Computed values

Cs2PtH4 [P42/mnm] | hybrid DFT (HSE06) | computed largest energy gap near the Fermi level: 4.387 eV | computed E<sub>gap</sub> (HOMO-LUMO): 4.387 eV
Ba<sub>2</sub>Sc<sub>2</sub>O<sub>5</sub> [Cm, no. 8], F substitutional on O (4-fold site), on 1 of 20 sublattice sites | hybrid DFT (HSE06) (remark: doubtful: the cell, or its vacuum, may be too small for this result) | computed largest energy gap near the Fermi level: 2.331 eV | computed E<sub>gap</sub> (HOMO-LUMO): 1.286 eV
CdZn<sub>2</sub>SeTe<sub>2</sub> [Cm, no. 8], As substitutional on Te (next to 2 Cd and 2 Zn), on 1 of 12 sublattice sites | DFT (PBEsol) | computed largest energy gap near the Fermi level: 0.589 eV | computed E<sub>gap</sub> (HOMO-LUMO): 0.000 eV
HgInPSe [R3m, no. 160], Ga substitutional on In, 25% Ga doping | hybrid DFT (HSE06) | computed largest energy gap near the Fermi level: 0.618 eV | computed E<sub>gap</sub> (HOMO-LUMO): 0.618 eV
Sc<sub>3</sub>IrO<sub>6</sub> [R-3, no. 148], Y substitutional on Sc, on 1 of 12 sublattice sites | DFT-LDA | computed largest energy gap near the Fermi level: 1.899 eV | computed E<sub>gap</sub> (HOMO-LUMO): 1.899 eV
LaAlB<sub>2</sub>O<sub>6</sub> [R-3, no. 148], Y substitutional on La, on 1 of 4 sublattice sites | HSEsol | computed largest energy gap near the Fermi level: 7.116 eV | computed E<sub>gap</sub> (HOMO-LUMO): 7.116 eV
LiNbO3-type ZnSnO3 [R3c], Na substituting for Sn, 1 in 8 | DD-RSH-CAM | computed largest energy gap near the Fermi level: 1.600 eV | computed E<sub>gap</sub> (HOMO-LUMO): 1.481 eV | net spin magnetic moment per cell: 3 μB | maximum atom-resolved spin moment: 0.627 μB [expt.: undoped ZnSnO3 (R3c): band gap 3.4 eV]
Rb<sub>2</sub>VF<sub>4</sub> [I4/mmm, no. 139], neutral Rb vacancy, supercell of 28 atoms | DFT (PBEsol) | computed largest energy gap near the Fermi level: 1.394 eV | computed E<sub>gap</sub> (HOMO-LUMO): 0.000 eV